* Ba2Ga7Sn (P-4m2), neutral gallium vacancy (site 3 of 5), cell size N_atoms = 30: HSE06 density of states within about 0.4 eV of the Fermi energy 0.267 states/eV per atom
* AuFe4Ta (F-43m), neutral tantalum vacancy, cell size N_atoms = 24: r2SCAN density of states within about 0.4 eV of the Fermi energy 0.635 states/eV per atom, spin polarization near the Fermi level -35.56 %, net spin magnetic moment per cell 37.43 μ_B, highest spin moment of any atom 2.625 μ_B
* Ge6Ir7Sc4 (Im-3m), lanthanum atom occupying a scandium lattice site, on 1 of 8 sublattice sites: PBEsol density of states within about 0.4 eV of the Fermi energy 0.404 states/eV per atom
* Cu2NiSr (R3m), neutral interstitial carbon atom, cell size N_atoms = 32: PBEsol density of states within about 0.4 eV of the Fermi energy 0.525 states/eV per atom
* Al3CuPt2 (P4/mmm): r2SCAN density of states within about 0.4 eV of the Fermi energy 0.272 states/eV per atom
* Al6CoRh3Ru2 (I4/mmm), neutral cobalt-on-rhodium antisite defect (site 1 of 2), cell size N_atoms = 24: PBEsol (remark: doubtful) density of states within about 0.4 eV of the Fermi energy 0.338 states/eV per atom
* C2PSbTi4 (P-6m2), neutral phosphorus vacancy, cell size N_atoms = 32: AM05 density of states within about 0.4 eV of the Fermi energy 0.562 states/eV per atom
* Al2MgZn2 (I4/mmm), silver atom occupying a zinc lattice site, on 1 of 10 sublattice sites: AM05 density of states within about 0.4 eV of the Fermi energy 0.333 states/eV per atom
* ordered TaMoS1.5Se2.5 (P3m1), neutral tantalum vacancy (next to 3 S and 3 Se), cell size N_atoms = 36: HISS density of states within about 0.4 eV of the Fermi energy 0.233 states/eV per atom
* PtSeTe (C2/m), neutral tellurium-on-selenium antisite defect (site 2 of 2), cell size N_atoms = 36: rVV10 density of states within about 0.4 eV of the Fermi energy 0.375 states/eV per atom
* GeHf2SiTi (Pmc21): PBEsol density of states within about 0.4 eV of the Fermi energy 0.778 states/eV per atom, GH 100.1 GPa, E_VRH 245.4 GPa, highest zone-center phonon frequency of the computed cell 388.8 cm⁻¹, ΔE_mix vs. P4/mbm Hf2TiSi2 and P4/mbm Hf2TiGe2 1.280 meV per atom, isotropic Poisson ratio (VRH) 0.226
* Ti3Pt (Pm-3n), Au substituting for Ti, 1 in 24: SOGGA density of states within about 0.4 eV of the Fermi energy 1.087 states/eV per atom
* Ag2SbSnTe4 (P2/m): optB88-vdW density of states within about 0.4 eV of the Fermi energy 0.334 states/eV per atom
* Ga3Mn2 (P4/m), tin atom occupying a gallium lattice site (next to 8 Ga and 4 Mn), on 1 of 18 sublattice sites: PBEsol density of states within about 0.4 eV of the Fermi energy 0.564 states/eV per atom, spin polarization near the Fermi level -18.04 %, highest spin moment of any atom 2.602 μ_B
* AlCu3 (I4/mmm): AM05 density of states within about 0.4 eV of the Fermi energy 0.296 states/eV per atom
* Al12W (Im-3), vanadium atom occupying a tungsten lattice site, on 1 of 4 sublattice sites: r2SCAN (remark: doubtful) density of states within about 0.4 eV of the Fermi energy 0.353 states/eV per atom
* Ag2Al5Cu5 (P3m1): HSE06 density of states within about 0.4 eV of the Fermi energy 0.264 states/eV per atom
* La2O2Sn3Y4 (I4/mmm), neutral yttrium-on-tin antisite defect (9-fold site), cell size N_atoms = 33: WC density of states within about 0.4 eV of the Fermi energy 0.585 states/eV per atom
* B2Ti2V (P4/mbm): LAK density of states within about 0.4 eV of the Fermi energy 0.840 states/eV per atom
* ordered Hf0.5Ti0.5Te2 (P-3m1): LDA density of states within about 0.4 eV of the Fermi energy 0.451 states/eV per atom
* Ag2FeO4Zn (P2/m), neutral iron-on-silver antisite defect (site 2 of 2), cell size N_atoms = 32: r2SCAN+rVV10 density of states within about 0.4 eV of the Fermi energy 0.213 states/eV per atom, spin polarization near the Fermi level 26.21 %, net spin magnetic moment per cell 21.02 μ_B, highest spin moment of any atom 3.518 μ_B
* In3Pd2 (P-3m1), tin atom occupying a palladium lattice site, 16.7% Sn substitution: PBEsol density of states within about 0.4 eV of the Fermi energy 0.361 states/eV per atom
* FeMn2Sn3 (Cmmm), zinc atom occupying a tin lattice site (site 1 of 2), on 1 of 18 sublattice sites: HSE06 density of states within about 0.4 eV of the Fermi energy 0.332 states/eV per atom, spin polarization near the Fermi level 0.67 %, net spin magnetic moment per cell 61.32 μ_B, highest spin moment of any atom 4.092 μ_B
* Nb8CN3 (P-3m1), neutral C-on-N antisite (site 2 of 2), 48-atom cell: r2SCAN+SOC density of states within about 0.4 eV of the Fermi energy 0.412 states/eV per atom